## Ta(NMe2)5 adsorbed on α-cristobalite SiO2(101) with 4.9 single silanols per nm², coverage 0.61 per nm², intact
RPBE-D3//r2SCAN+rVV10 results
remark: the same calculation in r2SCAN+rVV10 missed its lab check; at best metastable, as a reacted form is lower in r2SCAN+rVV10
E_ad (negative values indicate attraction to the surface): -0.86 eV